Crystal	Symmetry	System	Theory	Result
LiInTe2 (lithium indium telluride)	P-3m1	at 6 gigapascals	MACE-MPA-0 (machine-learned potential)	volume 23.9 Å³ per atom
MoSSe	Cm	+2.25% (100) biaxial strain, out-of-plane dimension fixed	HSE06+D3(BJ)	computed smallest direct gap 1.768 eV; energy relative to the unstrained cell 16.04 meV/atom; mean in-plane stress, positive in tension 6.159 GPa
O (oxygen)	Cmcm	-	GLLB-SC	computed band gap 2.18 eV
NbSO	Pm	-	HSE06+D3(BJ)	formation energy -1.71 eV per atom